According to r2SCAN+rVV10, Ni$_{2}$RhTe$_{6}$ [P-31m, trigonal] has a ΔH$_{f}$ of -0.32 eV/atom. According to DFT (PBEsol), Rh2Ga5 [C2/c] has a ΔH$_{f}$ of -0.49 eV/atom. According to TM, CoFeMnPt [P4mm, tetragonal] (remark: doubtful: it includes the strain energy of another functional's geometry) has a ΔH$_{f}$ of -0.03 eV/atom. According to PET-OMat-S (machine-learned potential), Ir$_{3}$Zn [Imm2, orthorhombic] has a ΔH$_{f}$ of -0.09 eV/atom. According to DFT-LDA, MgPtRhSc [F-43m, cubic] (remark: doubtful: it includes the strain energy of another functional's geometry) has a ΔH$_{f}$ of -0.94 eV/atom. At the r2SCAN meta-GGA level, P$_{2}$SnSr$_{2}$ [Cmc2$_{1}$, orthorhombic] shows a ΔH$_{f}$ of -0.97 eV/atom. According to DFT (PBEsol), Au$_{3}$Bi$_{3}$Sn [R-3, rhombohedral] has a ΔH$_{f}$ of -0.02 eV/atom. According to HSE06 hybrid DFT, CaLaPTe [R3m, rhombohedral] has a ΔH$_{f}$ of -1.76 eV/atom. At the DFT (PBEsol) level, Ni$_{5}$PPt$_{6}$ [Immm, orthorhombic] shows a ΔH$_{f}$ of -0.13 eV/atom. At the r2SCAN+SOC level, CHf$_{2}$Ru$_{6}$ [Fm-3m, cubic] shows a ΔH$_{f}$ of -0.38 eV/atom. At the PET-OMAD-S (machine-learned potential) level, GaPdSr [P-62m, hexagonal] shows a ΔH$_{f}$ of -0.60 eV/atom. At the DFT (PBEsol) level, Cs$_{2}$Pb$_{2}$Se$_{4}$Sr [C2/m, monoclinic] shows a ΔH$_{f}$ of -1.07 eV/atom. At the vdW-DF-cx level, Ag$_{3}$AuLa$_{3}$ [Imm2, orthorhombic] (remark: doubtful: it includes the strain energy of another functional's geometry) shows a ΔH$_{f}$ of -0.32 eV/atom. According to r2SCAN+D3(BJ), Ge$_{3}$In$_{4}$PbTe$_{4}$ [Pm, monoclinic] has a ΔH$_{f}$ of -0.24 eV/atom. At the r2SCAN meta-GGA level, ordered CdS$_{0.5}$Se$_{0.5}$ [Pmmn, orthorhombic] shows a ΔH$_{f}$ of -0.70 eV/atom. According to vdW-DF3-opt1, a 2D sheet of S$_{6}$SnTiV [R3, rhombohedral] (1 layer) (remark: doubtful: it includes the strain energy of another functional's geometry) has a ΔH$_{f}$ of -0.86 eV/atom. According to HSE06 hybrid DFT, AuSbSn$_{2}$ [R3m, rhombohedral] (remark: doubtful: it includes the strain energy of another functional's geometry) has a ΔH$_{f}$ of 0.04 eV/atom. At the vdW-DF level, ordered Sn$_{0.5}$Ge$_{0.5}$Te [Cmcm, orthorhombic] shows a ΔH$_{f}$ of -0.17 eV/atom. At the PET-OMat-S (machine-learned potential) level, Cu2ZnCl4 [I-42m] shows a ΔH$_{f}$ of -0.87 eV/atom. According to r2SCAN meta-GGA, BaMo$_{2}$O$_{6}$ [P-31m, trigonal] has a ΔH$_{f}$ of -2.44 eV/atom. At the DFT (PBEsol) level, Co$_{5}$Nb$_{5}$PtRu [Imm2, orthorhombic] shows a ΔH$_{f}$ of -0.15 eV/atom. According to HSE06 hybrid DFT, ThZrTiO6 [Cm] has a ΔH$_{f}$ of -3.58 eV/atom. At the MS-B86bl level, Au$_{2}$Pd$_{2}$V [I4/mmm, tetragonal] (remark: doubtful: it includes the strain energy of another functional's geometry) shows a ΔH$_{f}$ of -0.18 eV/atom. According to DFT (PBEsol), AsGePZn [Cc, monoclinic] has a ΔH$_{f}$ of -0.17 eV/atom. According to rVV10, a 2D sheet of IrNiSe$_{4}$ [C2/m, monoclinic] (1 layer) has a ΔH$_{f}$ of -0.07 eV/atom. According to r2SCAN meta-GGA, CeNaSe$_{2}$ [R-3m, rhombohedral] has a ΔH$_{f}$ of -1.98 eV/atom. At the r2SCAN meta-GGA level, ordered Rb$_{0.5}$K$_{2.5}$P [P3m1, trigonal] shows a ΔH$_{f}$ of -0.34 eV/atom. According to PET-OMat-S (machine-learned potential), Al$_{5}$Co$_{2}$Ta [I4/mmm, tetragonal] has a ΔH$_{f}$ of -0.43 eV/atom. According to vdW-DF-cx, Ba2SrO3 [Fddd] (remark: doubtful: it includes the strain energy of another functional's geometry) has a ΔH$_{f}$ of -3.00 eV/atom. At the MS1 level, Ge$_{4}$Nb$_{3}$Ti$_{2}$Zr [Amm2, orthorhombic] (remark: doubtful: it includes the strain energy of another functional's geometry) shows a ΔH$_{f}$ of -0.69 eV/atom. At the r2SCAN meta-GGA level, AlCoLiTa [F-43m, cubic] shows a ΔH$_{f}$ of -0.31 eV/atom. According to r2SCAN+SOC, Ca$_{3}$Ir$_{4}$Sn$_{4}$ [I-43m, cubic] (remark: doubtful: it includes the strain energy of another functional's geometry) has a ΔH$_{f}$ of -0.54 eV/atom.